monoclinic Al₂Ba₄Mg₃Zn [Cm, #8] was studied in r²SCAN, where its average bond length from Zn to its 3 closest atoms equals 2.787 angstrom and its average bond length from Mg to its 3 closest atoms equals 2.908 angstrom. Ba2Pt2ZnCd [C2/m] was studied in r²SCAN, where its average bond length from Zn to its 3 closest atoms equals 2.549 angstrom and its average bond length from Cd to its 3 closest atoms equals 2.755 angstrom.